Calculated properties

GGA-PBEsol run on orthorhombic MnNiSSe (Pmc21, No. 26), -1% uniaxial strain along [100] finished: electronic density of states near the Fermi level (within about 0.2 eV) = 0.431 states/eV per atom, spin polarization near EF = 76.85 %, largest on-site spin moment = 3.334 μ_B
GGA-PBE run on orthorhombic ordered Zr0.5Hf0.5Si0.5Ge0.5 (Pmmm, No. 47) finished: electronic density of states near the Fermi level (within about 0.2 eV) = 0.421 states/eV per atom, ⟨vF⟩ = 4.242 10⁵ m/s
LDA run on beta′-ZnCu finished: electronic density of states near the Fermi level (within about 0.2 eV) = 0.238 states/eV per atom, ⟨vF⟩ = 12.95 10⁵ m/s
GGA-PBE run on tetragonal MoWO5 (I4mm, No. 107), at 8 GPa finished: electronic density of states near the Fermi level (within about 0.2 eV) = 0.395 states/eV per atom